{"compound": "the aqueous equilibrium [Zn(H2O)6]²⁺ + C4H4O4²⁻ ⇌ [Zn(C4H4O4)(H2O)5] + H2O", "system": "ligand, in any protonation state: succinate", "method": "PBE0-D3(BJ)/SMD//B3LYP-D4 with 12 explicit outer waters", "remark": "the same calculation in ωB97M-V/SMD missed its lab check; the method's mean absolute error on like measurements is 2.2 log units", "log₁₀ K_bind (25 °C)": 6.9}
{"compound": "reaction [Ce(C₂H₄NO₂)(H₂O)₇]²⁺ + C₂H₄NO₂⁻ ⇌ [Ce(C₂H₄NO₂)₂(H₂O)₅]⁺ + 2 H₂O in aqueous solution", "system": "ligand, in any protonation state: glycinate", "method": "ωB97M-V/SMD//B3LYP-D4 with no outer waters", "remark": "this method missed its lab check; the method's mean absolute error on like measurements is 8.1 log units", "log₁₀ K_bind (25 °C)": 8.0, "Δ_rG° at 25 °C [kJ mol⁻¹]": -45.8}
{"compound": "substitution equilibrium [Co(H₂O)₆]³⁺ + F⁻ ⇄ [CoF(H₂O)₅]²⁺ + H₂O in aqueous medium", "method": "PBE0-D3(BJ)/SMD//B3LYP-D4 with no outer waters", "remark": "the same calculation in ωB97M-V/SMD missed its lab check; the method's mean absolute error on like measurements is 8.8 log units", "log₁₀ K_bind (25 °C)": 22.7}
{"compound": "reaction of [Mg(H₂O)₆]²⁺ with H₃SiO₄⁻ in water to give [Mg(H₃SiO₄)(H₂O)₅]⁺ and H₂O", "system": "ligand, in any protonation state: silicate", "method": "ωB97M-V/C-PCM//B3LYP-D4 with no outer waters", "remark": "the same calculation in ωB97M-V/SMD missed its lab check", "log₁₀ K_bind (25 °C)": 13.8}
{"compound": "aqueous equilibrium [ZrF6]²⁻ + F⁻ ⇌ [ZrF7]³⁻", "method": "r2SCAN-D4/SMD//B3LYP-D4 with no outer waters", "remark": "the same calculation in ωB97M-V/SMD missed its lab check; the method's mean absolute error on like measurements is 8.8 log units", "log₁₀ K_bind (25 °C)": -1.2}
{"compound": "solution equilibrium [In(H₂O)₆]^3+ + C₁₀H₈N₂ <=> [In(C₁₀H₈N₂)(H₂O)₄]^3+ + 2 H₂O with water as the solvent", "system": "ligand, in any protonation state: 2,2′-bipyridine", "method": "ωB97M-V/SMD//B3LYP-D4 with 12 explicit outer waters", "remark": "this method missed its lab check; the method's mean absolute error on like measurements is 1.8 log units", "log₁₀ K_bind (25 °C)": 7.8, "Δ_rG° at 25 °C [kJ mol⁻¹]": -44.6}
{"compound": "the aqueous equilibrium [Cu(H2O)6]²⁺ + H2P2O7²⁻ ⇌ [Cu(H2P2O7)(H2O)5] + H2O", "system": "ligand, in any protonation state: pyrophosphate", "method": "ωB97M-V/C-PCM//B3LYP-D4 with no outer waters", "remark": "the same calculation in ωB97M-V/SMD missed its lab check", "log₁₀ K_bind (25 °C)": 18.5}
{"compound": "aqueous equilibrium [Zn(H2O)6]²⁺ + P2O7⁴⁻ ⇌ [Zn(P2O7)(H2O)4]²⁻ + 2 H2O", "system": "ligand, in any protonation state: pyrophosphate", "method": "ωB97M-V/SMD//B3LYP-D4 with 12 explicit outer waters", "remark": "this method missed its lab check; the method's mean absolute error on like measurements is 1.8 log units", "log₁₀ K_bind (25 °C)": 12.4, "Δ_rG° at 25 °C [kJ mol⁻¹]": -71.0}
{"compound": "the aqueous equilibrium [Zn(H2O)6]²⁺ + C2O4²⁻ ⇌ [Zn(C2O4)(H2O)4] + 2 H2O", "system": "ligand, in any protonation state: oxalate", "method": "PBE0-D3(BJ)/SMD//B3LYP-D4 with no outer waters", "remark": "the same calculation in ωB97M-V/SMD missed its lab check; the method's mean absolute error on like measurements is 8.8 log units", "log₁₀ K_bind (25 °C)": 13.0}
{"compound": "the aqueous equilibrium [GeCl5(H2O)]⁻ + Cl⁻ ⇌ [GeCl6]²⁻ + H2O", "method": "ωB97M-V/C-PCM//B3LYP-D4 with no outer waters", "remark": "the same calculation in ωB97M-V/SMD missed its lab check", "log₁₀ K_bind (25 °C)": 1.3}
{"compound": "[InF₃(H₂O)₃] + F⁻ = [InF₄(H₂O)₂]⁻ + H₂O in water", "method": "ωB97M-V/SMD//B3LYP-D4 with 12 explicit outer waters", "remark": "this method missed its lab check; the method's mean absolute error on like measurements is 1.8 log units", "log₁₀ K_bind (25 °C)": -1.4, "Δ_rG° at 25 °C [kJ mol⁻¹]": 7.8}
{"compound": "the aqueous equilibrium [Cu(H2O)6]²⁺ + C2H4NO2⁻ ⇌ [Cu(C2H4NO2)(H2O)4]⁺ + 2 H2O", "system": "ligand, in any protonation state: glycinate", "method": "ωB97M-V/SMD//B3LYP-D4 with 12 explicit outer waters", "remark": "this method missed its lab check; the method's mean absolute error on like measurements is 1.8 log units", "log₁₀ K_bind (25 °C)": 11.1, "Δ_rG° at 25 °C [kJ mol⁻¹]": -63.5}